Simulation summary

Cleavage through a sheet of Zn on Mo sites in the (100) plane of Mo (Im-3m) (2.52 Zn per nm² or 1 per 4 primitive cells of the plane, neutral cell, cut between atomic planes 1.58 Å apart) was studied in RPBE on rescaled r2SCAN geometries (remark: not checked against measurements; may be of another magnetic state), where its change in rigid work of separation per Zn atom relative to the pure crystal equals -2.07 eV, its critical stress σ_c for rigid cleavage, estimated at the r²SCAN peak-stress opening equals 33.8 GPa and its relative change in peak traction compared with the pure crystal, estimated at the r2SCAN peak opening equals -9.0 %.